gaseous IrCp(CNMe), name: (cyclopentadienyl)(methyl isocyanide)iridium | binary-encounter-Bethe (BEB) theory on G0W0 levels//ωB97X-D3(BJ) (remark: not checked against measurements; a ground state's spin is unsure) | k<sub>iz</sub> (Maxwellian, T<sub>e</sub> = 2 eV): 2.9e-15 m³/s | k<sub>iz</sub> (Maxwellian, T<sub>e</sub> = 3 eV): 1.4e-14 m³/s | k<sub>iz</sub> (Maxwellian, T<sub>e</sub> = 5 eV): 6.1e-14 m³/s | k<sub>iz</sub> (Maxwellian, T<sub>e</sub> = 10 eV): 2.4e-13 m³/s
gaseous Cr(C6H6)(CO)3, name: (benzene)tricarbonylchromium | binary-encounter-Bethe (BEB) theory on G0W0 levels//ωB97X-D3(BJ) (remark: not checked against measurements) | k<sub>iz</sub> (Maxwellian, T<sub>e</sub> = 2 eV): 1.3e-15 m³/s | k<sub>iz</sub> (Maxwellian, T<sub>e</sub> = 3 eV): 7.3e-15 m³/s | k<sub>iz</sub> (Maxwellian, T<sub>e</sub> = 5 eV): 3.8e-14 m³/s | k<sub>iz</sub> (Maxwellian, T<sub>e</sub> = 10 eV): 1.8e-13 m³/s
gaseous Co(allyl)(CO)3, name: (allyl)tricarbonylcobalt | binary-encounter-Bethe (BEB) theory on Hartree-Fock orbitals with an ωB97M-V threshold (remark: not checked against measurements; its ionization threshold is unsure) | k<sub>iz</sub> (Maxwellian, T<sub>e</sub> = 2 eV): 4.8e-16 m³/s | k<sub>iz</sub> (Maxwellian, T<sub>e</sub> = 3 eV): 3e-15 m³/s
gaseous N2F4, name: tetrafluorohydrazine | binary-encounter-Bethe (BEB) theory on G0W0 levels//ωB97X-D3(BJ) (remark: not checked against measurements) | k<sub>iz</sub> (Maxwellian, T<sub>e</sub> = 2 eV): 2.1e-17 m³/s | k<sub>iz</sub> (Maxwellian, T<sub>e</sub> = 3 eV): 3.3e-16 m³/s | k<sub>iz</sub> (Maxwellian, T<sub>e</sub> = 5 eV): 3.7e-15 m³/s | k<sub>iz</sub> (Maxwellian, T<sub>e</sub> = 10 eV): 3e-14 m³/s
gaseous PtCl2(PMe3), name: dichloro(trimethylphosphine)platinum | binary-encounter-Bethe (BEB) theory on G0W0 levels//ωB97X-D3(BJ) (remark: not checked against measurements) | k<sub>iz</sub> (Maxwellian, T<sub>e</sub> = 2 eV): 1e-15 m³/s | k<sub>iz</sub> (Maxwellian, T<sub>e</sub> = 3 eV): 7.4e-15 m³/s | k<sub>iz</sub> (Maxwellian, T<sub>e</sub> = 5 eV): 4.4e-14 m³/s | k<sub>iz</sub> (Maxwellian, T<sub>e</sub> = 10 eV): 2.1e-13 m³/s
gaseous SnHBr, name: bromohydridotin | binary-encounter-Bethe (BEB) theory on G0W0 levels//ωB97X-D3(BJ) (remark: not checked against measurements) | k<sub>iz</sub> (Maxwellian, T<sub>e</sub> = 2 eV): 5.6e-16 m³/s | k<sub>iz</sub> (Maxwellian, T<sub>e</sub> = 3 eV): 3.9e-15 m³/s | k<sub>iz</sub> (Maxwellian, T<sub>e</sub> = 5 eV): 2.1e-14 m³/s | k<sub>iz</sub> (Maxwellian, T<sub>e</sub> = 10 eV): 9e-14 m³/s
gaseous Mo(SiH3)F5, name: pentafluoro(silyl)molybdenum | binary-encounter-Bethe (BEB) theory on G0W0 levels//ωB97X-D3(BJ) (remark: not checked against measurements) | k<sub>iz</sub> (Maxwellian, T<sub>e</sub> = 2 eV): 1e-16 m³/s | k<sub>iz</sub> (Maxwellian, T<sub>e</sub> = 3 eV): 1.2e-15 m³/s | k<sub>iz</sub> (Maxwellian, T<sub>e</sub> = 5 eV): 1.1e-14 m³/s | k<sub>iz</sub> (Maxwellian, T<sub>e</sub> = 10 eV): 7.3e-14 m³/s